Simulation summary

At the r2SCAN+rVV10 level, the HgCdO2(100)/Y2SiO5(10-1) interface shows a work of separation of 1.18 J/m^2, a closest atomic contact across the interface of 2.18 Å and an interfacial dipole of 0.32 eV.

At the r2SCAN+rVV10 level, Pm-3m BaZrO3(110) on Ia-3d Gd3Ga5O12(110) shows a work of separation of 1.99 J/m^2, a closest atomic contact across the interface of 1.83 Å and an interfacial dipole of 0.62 eV.